Task: estimate the r2SCAN result for an In atom (neighbours O at 2.05, 2.10, 2.17, 2.19 and 2.21 Å; nearest metal Ga at 2.97 Å; 2.49 Å from the defect) at an O vacancy (charge +1; the missing O was bonded to 3 In and 1 Zn; nearest metals In at 1.8 Å, Zn at 1.9 Å, In at 2.5 Å, In at 2.6 Å and Ga at 3.5 Å) in InGaZnO4 (amorphous) (remark: not checked against measurements; a learned potential made the glass; this method's Ga and In couplings were 30 to 70% too small in two measured radicals; the isotropic part lacks core polarization; this form is never the stable one in HSE06).
Answer: isotropic part of the ¹¹⁵In hyperfine tensor -22.6 MHz, A_min(¹¹⁵In) (hyperfine principal value of smallest magnitude) -20.0 MHz, middle eigenvalue of the In-115 hyperfine matrix (ordered by magnitude) -23.8 MHz and ¹¹⁵In hyperfine coupling tensor principal component (largest in magnitude) -24.2 MHz